Simulation summary

monoclinic HfO2 (space group P21/c), Ca on Hf's site next to Nb on Hf's site, charge -1; r²SCAN; q_Bader(O) averaged over 2 atoms 3.2 Å from the defect center -1.34 e; Bader charge of one O atom 3.4 Å from the defect center -1.33 e; Bader charge of one O atom 3.5 Å from the defect center -1.34 e; Bader charge of one Hf atom 3.6 Å from the defect center 2.62 e; Bader charge of one O atom 3.8 Å from the defect center -1.33 e; Bader charge of one O atom 3.9 Å from the defect center -1.35 e